Calculated properties

VPt2Se4Te2 [No. 12], I at the Te position (I_Te), 1-in-6 replacement
functional: HSEsol
total spin magnetic moment of the cell: 5.943 μB
largest local spin magnetic moment μ_spin: 1.942 μB

Cs2LaLuS4 [No. 164], neutral vacant La site (Va_La), 32-atom supercell
functional: BEEF-vdW
total spin magnetic moment of the cell: 3 μB
largest local spin magnetic moment μ_spin: 0.293 μB

La2W2O9 [P-1], Mo substituting for La (site 1 of 2), 1 in 4
functional: SCAN+rVV10
total spin magnetic moment of the cell: 3 μB
largest local spin magnetic moment μ_spin: 2.395 μB

Ba5Pd2Sn [No. 69], neutral H in an interstitial position (H_i), 32-atom supercell
functional: DFT (PBEsol)
remark: doubtful: the moment doesn't fit the electron count, so bands are partly filled on this k-mesh
total spin magnetic moment of the cell: 1.714 μB
largest local spin magnetic moment μ_spin: 0.038 μB

Ti3Sn12S15P2Se13 [Cm], far pair
functional: rVV10
remark: doubtful: the moment doesn't fit the electron count, so bands are partly filled on this k-mesh
total spin magnetic moment of the cell: 0.747 μB
largest local spin magnetic moment μ_spin: 0.104 μB

CaGe2O5 [Pbam], Au substituting for Ca, 1 in 4
functional: r2SCAN meta-GGA
total spin magnetic moment of the cell: 1 μB
largest local spin magnetic moment μ_spin: 0.544 μB

La3YSc2O9 [No. 8], F at the O position (F_O) (site 3 of 9), 1-in-27 replacement
functional: r2SCAN meta-GGA
total spin magnetic moment of the cell: 1 μB
largest local spin magnetic moment μ_spin: 0.057 μB

CsSc3Cu2Te6 [C2/m], neutral Te vacancy (next to 4 Sc), 36-atom cell
functional: DFT-LDA
remark: doubtful: the moment doesn't fit the electron count, so bands are partly filled on this k-mesh
total spin magnetic moment of the cell: 0.760 μB
largest local spin magnetic moment μ_spin: 0.184 μB